{"compound": "KCa4Y3ZrSb3Se4Cl", "space_group": "P4/nmm", "method": "DFT (LDA)", "shear modulus [GPa]": 31, "elastic modulus (E) [GPa]": 79}
{"compound": "KWO3", "space_group": "P63/mmc", "method": "DFT-r2SCAN", "shear modulus [GPa]": 48, "elastic modulus (E) [GPa]": 125}
{"compound": "Mg2Ti3Pt23", "space_group": "P4mm", "method": "DFT-r2SCAN", "shear modulus [GPa]": 93, "elastic modulus (E) [GPa]": 248}
{"compound": "CsCl-type IrGa", "space_group": "Pm-3m", "method": "DFT-r2SCAN", "shear modulus [GPa]": 69, "elastic modulus (E) [GPa]": 190}